{"compound": "BaP2", "space_group": "P21/c", "system": "(001) surface, ending in P over Ba and P, from the bulk band edges", "method": "r2SCAN+rVV10", "conduction band minimum below the vacuum level [eV]": 3.01}
{"compound": "wurtzite BeO", "space_group": "P63mc", "system": "F on O's site next to a vacancy of O", "method": "PBE0", "association energy (F_O^+ + V_O^2+ -> (F_O-V_O)^3+, positive if bound) [eV]": -1.11, "association energy (F_O^+ + V_O^0 -> (F_O-V_O)^+, positive if bound) [eV]": 0.06, "association energy (F_O^0 + V_O^0 -> (F_O-V_O)^0, positive if bound) [eV]": 1.17, "association energy (F_O^- + V_O^0 -> (F_O-V_O)^-, positive if bound) [eV]": 1.23}
{"compound": "Ba6Pt2As", "space_group": "No. 12", "method": "r2SCAN+rVV10", "heat of formation [eV atom⁻¹]": -0.79}
{"compound": "HgInAsSe", "space_group": "No. 160", "system": "mercury vacancy, defect formation energy minimized over growth conditions", "method": "r2SCAN+rVV10 with HSE06 band edges", "remark": "further charges may be stable", "formation energy for EF in the middle of the band gap [eV]": 1.91}
{"compound": "ZrTi2Ga4(101) slab", "space_group": "No. 139", "system": "terminated by 2 Ga, with Ti beneath", "method": "r2SCAN meta-GGA", "shift of the outer Ga atoms toward the vacuum, relative to the slab midplane [angstrom]": -0.09}
{"compound": "Sc4GeS2(001) slab", "space_group": "No. 63", "system": "terminated by a half-occupied layer of ScGe, with Sc beneath", "method": "r2SCAN meta-GGA", "electron work function [eV]": 3.57}
{"compound": "CaGa2As2", "space_group": "No. 166", "system": "arsenic-site tellurium, defect formation energy minimized over growth conditions", "method": "r2SCAN with HSE06 band edges", "defect formation energy ΔHD,q (q = +1, EF = EV) [eV]": 1.68, "defect formation energy ΔHD,q (q = 0, EF = EV) [eV]": 2.07, "defect formation energy ΔHD,q (q = -1, EF = EV) [eV]": 2.58}
{"compound": "alpha-quartz SiO2", "space_group": "P3221", "system": "Zr on Si's site next to interstitial Na", "method": "HSE06 hybrid DFT", "remark": "the host may rearrange around Zr_Si–Na_i(-1); shallow levels aren't counted", "lowest stable charge state q_min [e]": -1}
{"compound": "NiV2S4(20-1) slab", "space_group": "No. 12", "system": "S-terminated, with VS beneath", "method": "r2SCAN meta-GGA", "electron work function [eV]": 5.25}
{"compound": "LaAsOSe2", "space_group": "No. 129", "method": "r2SCAN+rVV10", "E_exfol [meV Å⁻²]": 31.3, "layer exfoliation energy (ΔE_exf) [meV per atom]": 49, "monolayer ionization energy [eV]": 5.77, "monolayer electron affinity [eV]": 5.52, "layer height h from lowest to highest nucleus [angstrom]": 11.20}
{"compound": "w-AlN", "system": "complex of nitrogen-site sulfur and a nitrogen vacancy", "method": "r2SCAN meta-GGA", "remark": "S_N–v_N(+4) may not be converged", "(4+/3+) defect level above the top of the valence band [eV]": -0.23}
{"compound": "zinc-blende InP", "space_group": "No. 216", "system": "complex of an indium vacancy and a phosphorus vacancy", "method": "HSE06 hybrid DFT", "metastable (0/-) defect level above the top of the valence band [eV]": 1.23, "metastable (0/-) defect level below the bottom of the conduction band [eV]": 0.12, "metastable (-/2-) defect level above the top of the valence band [eV]": 0.72, "metastable (-/2-) defect level below the bottom of the conduction band [eV]": 0.63}
{"compound": "CaSc2O4", "space_group": "No. 63", "system": "antisite calcium on the scandium sublattice", "method": "r2SCAN with HSE06 band edges", "remark": "further charges may be stable", "number of unpaired electrons in the 0 charge state": 1, "number of unpaired electrons in the -1 charge state": 0.00}
{"compound": "zinc-blende GaAs", "space_group": "F-43m", "system": "O on As's site next to Si on As's site", "method": "HSE06 hybrid DFT", "remark": "the host may rearrange around O_As–Si_As(-2); the host may rearrange around O_As(-1)", "association energy (O_As^- + Si_As^- -> (O_As-Si_As)^2-, positive if bound) [eV]": -0.11}
{"compound": "HfZrO4", "space_group": "No. 7", "system": "complex of hafnium-site aluminum and hafnium-site titanium, chemically ordered alloy", "method": "r2SCAN meta-GGA", "remark": "Al_Hf–Ti_Hf can rearrange into a lower defect", "association energy (Al_Hf^0 + Ti_Hf^0 -> (Al_Hf-Ti_Hf)^0, positive if bound) [eV]": 0.18, "association energy (Al_Hf^- + Ti_Hf^0 -> (Al_Hf-Ti_Hf)^-, positive if bound) [eV]": 0.18, "association energy (Al_Hf^- + Ti_Hf^- -> (Al_Hf-Ti_Hf)^2-, positive if bound) [eV]": -0.03, "association energy (Al_Hf^- + Ti_Hf^2- -> (Al_Hf-Ti_Hf)^3-, positive if bound) [eV]": -0.15}
{"compound": "La2MoO6", "space_group": "I41/acd", "system": "neutral La vacancy, La-rich", "method": "r2SCAN meta-GGA", "defect formation enthalpy ΔHf [eV]": 13.07}
{"compound": "Ca3Zn9Al2(100) slab", "space_group": "No. 71", "system": "Ca3Zn9Al2-terminated, with Ca3Zn9Al2 beneath", "method": "r2SCAN meta-GGA", "directionally averaged tensile surface stress [N/m]": 1.3}
{"compound": "PdGeO4", "space_group": "No. 12", "system": "oxygen-site nitrogen, Wyckoff 4i, x = 0.39, y = 0, z = 0.14, at equilibrium with the decomposition phases", "method": "r2SCAN+rVV10 with HSE06 band edges", "defect formation energy ΔHD,q (q = +1, EF = EV) [eV]": 3.89, "defect formation energy ΔHD,q (q = 0, EF = EV) [eV]": 4.31, "defect formation energy ΔHD,q (q = -1, EF = EV) [eV]": 6.49}
{"compound": "rock-salt MgO", "system": "complex of magnesium-site aluminum and magnesium-site aluminum", "method": "HSE06 hybrid DFT", "remark": "shallow levels aren't counted", "lowest-energy charge state throughout the bandgap [e]": 2}
{"compound": "rhombohedral BaTiO3", "system": "interstitial hydrogen", "method": "r2SCAN with HSE06 band edges", "remark": "further charges may be stable", "number of unpaired electrons in the +1 charge state": 0.00, "number of unpaired electrons in the 0 charge state": 1}
{"compound": "BaSiF6", "space_group": "No. 166", "system": "fluorine interstitial", "method": "HSE06 hybrid DFT", "(+/0) defect level above the top of the valence band [eV]": 0.84, "(+/0) defect level below the bottom of the conduction band [eV]": 9.32, "(0/-) defect level above the top of the valence band [eV]": 3.43, "(0/-) defect level below the bottom of the conduction band [eV]": 6.73}
{"compound": "pyrochlore Lu2Sn2O7", "system": "lutetium vacancy, defect formation energy minimized over growth conditions", "method": "r2SCAN with HSE06 band edges", "formation energy for EF in the middle of the band gap [eV]": 2.94}
{"compound": "rock-salt CaTe", "space_group": "No. 225", "method": "r2SCAN+rVV10", "convex hull distance ΔE_hull [meV per atom]": 0.0, "energy of cohesion [eV atom⁻¹]": 4.29, "D_calc [g/cm³]": 4.35, "E_form (SOC) [eV atom⁻¹]": -1.918, "measured": "cohesive energy 662 kJ/mol (heats of formation), density 4.33 g/cm³ (B1), formation enthalpy -263.6 kJ/mol, or -1.366 eV/atom (B1, 298.15 K)"}
{"compound": "BaZn2(PO4)2", "space_group": "No. 14", "system": "interstitial hydrogen, defect formation energy minimized over growth conditions", "method": "r2SCAN with HSE06 band edges", "formation energy for EF in the middle of the band gap [eV]": 1.22}
{"compound": "SrY2Si3O10", "space_group": "No. 2", "system": "antisite strontium on the yttrium sublattice, Wyck. 2i, x/a = 0.36, y/b = 0.75, z/c = 0.99", "method": "r2SCAN with HSE06 band edges", "remark": "further charges may be stable", "(0/-) defect level above the top of the valence band [eV]": 1.55, "(0/-) defect level below the bottom of the conduction band [eV]": 5.27}
{"compound": "Mo0.933Si0.067Te2", "space_group": "No. 194", "system": "random alloy", "method": "r2SCAN+rVV10", "⟨dNN(Mo–Te)⟩ [angstrom]": 2.73, "⟨dNN(Si–Te)⟩ [angstrom]": 2.73}
{"compound": "SrAgSF", "space_group": "P4/nmm", "system": "(001) surface, ending in half a plane of Ag over S", "method": "r2SCAN meta-GGA", "shift of the outer Ag atoms toward the vacuum, relative to the slab midplane [angstrom]": -0.63}
{"compound": "ZnBeTe2", "space_group": "No. 31", "system": "interstitial hydrogen", "method": "DD-RSH-CAM", "(+/-) defect level above the top of the valence band [eV]": 0.60, "(+/-) defect level below the bottom of the conduction band [eV]": 2.27}
{"compound": "CaAgAu2Ga2(10-10) slab", "space_group": "No. 164", "system": "AuGa-terminated, with AuGa beneath", "method": "r2SCAN meta-GGA", "electron work function [eV]": 4.47}
{"compound": "Ba3Sc2TaO9(0001) slab", "space_group": "No. 164", "system": "terminated by a half-occupied layer of Sc, with BaO3 beneath", "method": "r2SCAN meta-GGA", "electron work function [eV]": 3.65}
{"compound": "theta-Al2O3", "system": "complex of oxygen-site fluorine and interstitial hydrogen", "method": "HSE06 hybrid DFT", "(2+/0) defect level above the top of the valence band [eV]": 3.63, "(2+/0) defect level below the bottom of the conduction band [eV]": 2.93, "(0/2-) defect level above the top of the valence band [eV]": 6.54, "(0/2-) defect level below the bottom of the conduction band [eV]": 0.03}
{"compound": "Pb0.5La0.5Te", "space_group": "No. 225", "system": "random alloy", "method": "r2SCAN+rVV10", "remark": "The cell didn't keep the structure that is given, since its atoms moved up to 1.4 Å from their sites, so its values are those of a distorted form", "heat of formation [eV atom⁻¹]": -1.15}